Calculated properties

formula  system  method  remark  change in C 1s binding energy on introducing the defect (initial-state model, single-atom value, 3rd highest among 3 kinds of site 1.8 Å from the defect centre) [eV]  defect-induced C 1s BE shift without final-state effects (one atom 1.8 Å from the defect center, 2nd highest signed value of the 3 site types there) [eV]  defect-induced chemical shift of the carbon 1s binding energy (initial state, one atom, highest value among 3 environments at 1.8 Å from the defect centre) [eV]  defect-induced Si 2p BE shift without final-state effects (mean of 3 atoms 3.0 Å from the defect center, lower signed value of the 2 site types there) [eV]  initial-state ΔBE(Si 2p) due to the defect (avg. of 2 atoms, higher ΔBE of 2 site types 3.0 Å from defect center) [eV]  defect-induced Si 2p core-level binding energy shift (initial-state approximation, mean of 2 atoms at 3.1 Å from the defect centre) [eV]
SiO₂ on the basal planes of 4H-SiC  Si dangling bond (backed by three C) with P in place of the Si (charge +1; spin moment 1 μB; 0.9 Å into the 4H-SiC from the interface at the Si face (0001) of 4H-SiC; nearest its centre are P at 0.0 Å, C at 1.8 Å and C at 1.8 Å) in a stack  PBEsol on HSE06 geometries  atoms' shifts narrowly missed their lab check; one small model of the interface  1.34  1.45  1.54  0.56  0.64  0.60